DFT results

With HISS, we obtain for O-deficient site (V_O) with 2 H added, close to the a-ZrO$_{2}$/a-SiO$_{2}$ interface (1.2 Å into the a-ZrO$_{2}$ from interface 1) (remark: one site in one model; a metastable level in HSE06; the passivant doesn't stay bonded at the defect; the same calculation in HSE06 missed its lab check) a +3/+2 trap level above the valence band edge of amorphous ZrO$_{2}$ of 2.43 eV.